| compound | system | functional | remark | result |
|---|---|---|---|---|
| oxygen vacancy (V_O) close to the interface between amorphous Al2O3 and amorphous InGaZn4O7 | 6.4 Å from interface 1 on the amorphous InGaZn4O7 side | HISS | one site in one model; a metastable level in HSE06; the same calculation in HSE06 missed its lab check | E(+1/0) − E_V, with E_V of amorphous InGaZn4O7 2.29 eV |
| oxygen vacancy (V_O) close to the interface between amorphous HfO2 and amorphous InGaZn4O7 | a-HfO2 side, 3.1 Å from interface 2, local coordination 3 Hf + 1 Zn | HSE06 hybrid DFT | one site in one model; one charge is only metastable; a nearby site is lower; a lower state of another sort isn't counted; not converged with the cell's size; a lower structure may be missing; this method missed its lab check | E(+2/+1) − E_V, with E_V of amorphous InGaZn4O7 4.04 eV; E_C − E_t (+2/+1, a-InGaZn4O7) -1.57 eV; E(+2/+1) − E_V, with E_V of amorphous HfO2 3.97 eV; E_C − E_t (+2/+1, a-HfO2) 1.59 eV; E(+2/0) − E_V, with E_V of amorphous InGaZn4O7 3.82 eV; E_C − E_t (+2/0, a-InGaZn4O7) -1.35 eV |